Q: What does r2SCAN ΔSCF give for an O atom (of a hydroxyl; neighbours Ga at 1.96 Å (which has 5 O), Zn at 1.98 Å (4 O); H at 0.968 Å; 0.97 Å from the defect) at interstitial H (charge -1; as a hydroxyl; nearest metals Ga at 2.4 Å, Zn at 2.5 Å, Ga at 3.1 Å, Ga at 3.6 Å and Zn at 3.6 Å) in InGaZnO4 (amorphous, low density, 5.24 g/cm³) (remark: a learned potential made the glass; it may ionize in a larger cell; metals trap two of the electrons, and in HSE06 such forms are almost never as stable as charge +1; includes a lasting rearrangement of the glass; without the cell's charged background, about 0.2 eV higher per unit of positive charge)?
A: The core-level O 1s binding-energy shift (relative to its element's mean in the defect-free film) is 1.11 eV.